First-principles data

- B2 GdZn: GGA-PBE bulk modulus B 54 GPa
- Al₂EuLuO₆ (Pmc2₁): r²SCAN bulk modulus B 210 GPa
- CdLu₂S₄ thiospinel: r²SCAN+rVV10 bulk modulus B 74 GPa
- Co3Au5Ga4 (P4/mmm): r²SCAN bulk modulus B 161 GPa
- LiLa2AuO6 (R-3): r²SCAN bulk modulus B 120 GPa
- ZrBeSi (I41md): r²SCAN bulk modulus B 144 GPa
- Ag6Te (P4/mmm): r²SCAN+rVV10 bulk modulus B 81 GPa
- ErPt2Si2 (P4/nmm): GGA-PBE bulk modulus B 157 GPa
- B₂Be₂HfNb (P6₃/mmc): r²SCAN bulk modulus B 209 GPa
- La4Gd2Pb2C (I4/mmm): r²SCAN+rVV10 bulk modulus B 50 GPa
- B₂RhW₂ (Cmmm): r²SCAN bulk modulus B 325 GPa
- Hf3Si2 (P4/mbm): GGA-PBE bulk modulus B 143 GPa